* amorphous Si3N4, surface groups: 4.3 NH2/nm² + 4.3 NH/nm², reaction Mo(PhEt)2 → Mo(PhEt)* + PhEt (Mo(PhEt)2 = bis(ethylbenzene)molybdenum) at a full inhibitor layer of acetylacetone (enol) (bound by Hacac + NH2* → C5H7O2* + NH3; 3.4 per nm²), 1.16 nm² periodic slab model: optB88-vdW//r2SCAN+rVV10 (remark: not checked against measurements; from a constrained structure, not a true saddle; its edge-sharing tetrahedra may be unusually reactive; one patch of a glass that a learned potential made; the slab has a lower form) saddle-point energy relative to the isolated reactants 6.86 eV, activation barrier from the adsorbed state 7.97 eV, TS energy on the inhibited surface relative to that on the uninhibited surface, each at its best site 6.35 eV
* densified amorphous SiO2, reaction Si-O + HF → Si-F + H-O of one molecule with one Si-O bond, at one 1.63 Å bond picked as typical, with the attacked Si bonded to 4 O, and the leaving O to 2 Si at an angle of 131° to the bond: r2SCAN on r2SCAN+rVV10 geometries (remark: barely checked against measurements; the glass is a bond-switching model; probably about 0.2 eV too low, to judge by coupled cluster on molecules; the highest of 2 saddles) E_TS (vs. free gas + empty glass) 1.19 eV, activation energy relative to the molecule's lowest-energy state next to the bond 1.43 eV
* bare TiN(100), reaction [C4H9S]* + RuCp2 → C5H5* + [C4H9S]Ru(C5H5) (RuCp2 = bis(cyclopentadienyl)ruthenium) at a full inhibitor layer of butanethiol (bound by BuSH → C4H9S* + ½ H2; 5.6 per nm²), 1.78 nm² cell: r2SCAN+rVV10 (remark: not checked against measurements; from a constrained structure, not a true saddle; the reference layer relaxed to a lower form) saddle-point energy relative to the isolated reactants 6.64 eV, activation barrier from the adsorbed state 7.09 eV
* clean Cu(111) surface, reaction Hf(OtBu)4 → C16H35HfO4* + H* (by C-H scission; Hf(OtBu)4 = tetrakis(tert-butoxo)hafnium) at a full inhibitor layer of butylphosphonic acid (bound by BuPO3H2 → PC4H10O3* + ½ H2; 5.4 per nm²), less one molecule per cell,, 1.48 nm² periodic slab model: rev-vdW-DF2//r2SCAN+rVV10 (remark: not checked against measurements; a surface atom is drawn up, over an unknown barrier; from a constrained structure, not a true saddle; the inhibitors move aside, over an unknown barrier; the reference layer relaxed to a lower form) saddle-point energy relative to the isolated reactants 2.93 eV, activation barrier from the adsorbed state 3.59 eV, TS energy on the inhibited surface relative to that on the uninhibited surface, each at its best site 2.46 eV